W/Cu(110) (single adatom, 3% biaxial tensile strain) / r2SCAN+rVV10 (remark: not checked against measurements; the adatom is metastable, as it's lower once it enters or rearranges the surface; functionals disagree on its spin) / hopping barrier in the direction with the second-lowest diffusion barrier 1.711 eV / E_a (exchange mechanism, adatom with surface atom) 0.124 eV